Simulation summary

* ZrRuSb [F-43m, no. 216]: r2SCAN+rVV10 atomic volume 20.8 A^3/atom
* BaMg2Sb2 [I4/mmm, no. 139]: r²SCAN formation energy per atom -0.93 eV atom⁻¹
* Cs2BiBr6 [Fm-3m, no. 225]: r2SCAN+rVV10 net spin moment 0.00 μB per atom
* lithium tungsten oxide-IV: HSE calculated VBM–CBM gap 5.25 eV [expt.: Li2WO4 (R-3): optical gap 3.5 eV (indirect-transition Tauc fit, Kubelka-Munk Tauc plot)]
* K2MgCdP2 [Ibam]: r2SCAN+rVV10 ρ_calc 3.08 g cm⁻³, E_coh per atom 2.67 eV atom⁻¹
* KSn2 [P63/mmc, no. 194]: r²SCAN ρ_calc 4.92 g cm⁻³, energy relative to competing phases 49 meV atom⁻¹, E_coh per atom 2.67 eV atom⁻¹, D(E_F) 0.39 per eV per atom
* Rb3LuGe3O9 [C2221]: r²SCAN (remark: without LO-TO splitting) maximum zone-center phonon frequency (no LO-TO splitting) 919 cm^-1
* Y2Zr3O9 [P1, no. 1]: r2SCAN, of the electrons alone, at long wavelengths optical index n 2.117, n_max − n_min 0.031
* HfTcSi [P-62m, no. 189]: DFT-LDA atomic volume 15.1 A^3/atom
* PbICl [Pnma]: r2SCAN+rVV10 (remark: without LO-TO splitting) maximum zone-center phonon frequency (no LO-TO splitting) 187 cm^-1
* KBa2LuSi2O8 [C2/c]: r²SCAN atomic volume 15.1 A^3/atom
* ordered LiMgGa2.5Al0.5 [R3m, no. 160]: r²SCAN integrated solar absorptance A_sol of an optically flat surface 38 %, quasi-static Q_LSPR (−ε_1/ε_2) at 300 nm 1.61, optical reflectivity at a wavelength of 300 nm 77 %, luminous transmittance in daylight (10 nm film) 8 %, reflectance difference between polarizations at 300 nm 3 points, second-highest principal plasma energy divided by the highest 1